First-principles data

Formula, Case, Method, Remark, Fermi contact coupling constant of ¹¹¹Cd [MHz], Axial part (A∥ − a_iso)/2 of the cadmium-111 hyperfine interaction [MHz]
gallium(III) nitride, "Cd_Ga–Ga_i pair, charge +1, spin 1/2, about Cs symmetry, nucleus: Cd with 3 N at 2.05 to 2.21 Å and 1 Ga at 2.43 Å, part of the defect, 2.43 Å from the atom with the most spin", DD-PBE0 on HSE06 geometries, this charge is never the stable one; the isotropic part lacks core polarization, 10.8, -12.8